DFT results

PET-OMAD-S+D3(BJ) (machine-learned potential) predicts that PtS6SnZr (P3m1, No. 156) (under +0.75% shear between [1-100] and [0001]) (remark: doubtful: it relaxed to a cell whose proportions differ from the given one's by over 8%; without LO-TO splitting) has a highest Γ-point phonon frequency of 360 1/cm.
PET-OMat-S+D3(BJ) (machine-learned potential) predicts that Ca5MgSSe5 (Cm, No. 8) has an E_form of -1.98 eV/atom.
WC predicts that MgZnS2 (Pmc21) has a calculated min. direct gap of 2.775 eV.
r2SCAN+rVV10 predicts that FeGa2S4 (P-3m1, No. 164) has a frequency of the lowest Γ-point optical mode (negative values denote imaginary frequencies) of 51.21 1/cm.
HSE06 hybrid DFT predicts that β-W ((001)-plane biaxial strain: -0.75%) (remark: without LO-TO splitting) has a highest Γ-point phonon frequency of 258 1/cm.
PET-MAD-S 1.6 (machine-learned potential) predicts that CdPbSe2 (R-3m, No. 166) has an E_form of -0.67 eV/atom.
DFT (PBEsol) gives CaMn2Sb2 (P2_1/m, No. 11) an E_form of -0.25 eV/atom.
rigid-ion Morse (force field) predicts that O6Si2Zr (P-31m, No. 162) has a frequency of the lowest Γ-point optical mode (negative values denote imaginary frequencies) of 191.5 1/cm.
PBEsol on HSE06 bands+SOC gives wurtzite BeS a direction-averaged hole drift mobility at 300 K of 167.7 cm²/(V s), a μh in the basal plane at 300 K of 190.9 cm²/(V s) and a c-axis hole mobility at 300 K of 121.2 cm²/(V s).
HSE06 hybrid DFT gives KRhTe2 (R-3m, No. 166) (remark: without LO-TO splitting) a highest Γ-point phonon frequency of 209 1/cm.
DFT-LDA gives BiSbSc2 (P6_3/mmc, No. 194) ((0001) biaxial strain, ε∥ = +1.5%, ε⊥ = 0) an electronic density of states near the Fermi level (within about 0.2 eV) of 0.241 states/eV per atom, an elastic strain energy of 5.384 meV/atom and a ⟨σ∥⟩ (tension positive) of 2.230 GPa.
HSE06 hybrid DFT gives WRu2Cu (Cmcm) an electronic density of states near the Fermi level (within about 0.2 eV) of 0.482 states/eV per atom.
r2SCAN meta-GGA predicts that In4AsP3 (Cm) (on the lattice of In4SbP3) has an average nearest-neighbour interatomic distance of 2.614 Å and an avg. NN distance at the As site (4 neighbors) of 2.666 Å.
DFT (PBEsol) predicts that AgCo4Ti (F-43m, No. 216) (remark: doubtful) has an E_form of -0.07 eV/atom.
DFT (PBEsol) gives Mg2PbS3 (P-3m1, No. 164) ((0001)-plane biaxial strain: +2%) an elastic strain energy of 5.776 meV/atom and a ⟨σ∥⟩ (tension positive) of 2.303 GPa.
r2SCAN meta-GGA predicts that Mg2O3V (Immm, No. 71) (remark: doubtful) has a harmonic mean of the directional hole effective masses of 3.255 mₑ.